crystal  symmetry  case  functional  remark  overall reaction energy per atom removed [eV]
α-AlF3(11-20)  -  reaction Al* + 3 F* + 3 Sn(acac)2(g) → Al vacancy + Al(acac)3(g) + 3 SnF(acac)(g) at a top Al atom (originally bonded to 5 F), 1.39 nm² cell  r²SCAN+rVV10  this method missed its lab check on which materials etch  2.38
HfF4(100) with a single HfF4 unit added  -  reaction Hf* + 4 F* + 3 HCl(g) → HfFCl3(g) + 3 HF(g) at the added Hf atom (originally bonded to 6 F), 1.52 nm² supercell  RPBE//r²SCAN+rVV10  r2SCAN+rVV10 missed its lab check on which materials etch  0.54
surface-fluorinated α-Al2O3(0001), 15.3 F nm⁻²  -  reaction Al* + 3 F* + 3 H2O(g) → Al vacancy + Al(OH)3(g) + 3 HF(g) at a top Al atom (originally bonded to 3 O and 3 F), 1.37 nm² supercell  ωB97M-V//r²SCAN+rVV10  r2SCAN+rVV10 missed its lab check on which materials etch  6.07
amorphous HfO2 with 6.7 F per nm²  -  reaction Hf* + 4 F* + 3 H(Me2amd)(g) → Hf vacancy + HfF(Me2amd)3(g) + 3 HF(g) (Me2amd = N,N'-dimethylacetamidinate) at a top Hf atom (originally bonded to 5 F and 1 O), 1.19 nm² cell  r²SCAN+rVV10  this method missed its lab check on which materials etch; one patch of a glass that a learned potential made; the surface is metastable, as it has a lower form  5.56
bulk ZnO  P63mc  etch reaction ZnO(s) + 2 HCl(g) + TMEDA(g) → ZnCl2(TMEDA)(g) + H2O(g) (TMEDA = tetramethylethylenediamine)  HSE06-D3(BJ)//r²SCAN+rVV10  only r2SCAN+rVV10 has a lab check's verdict  -1.86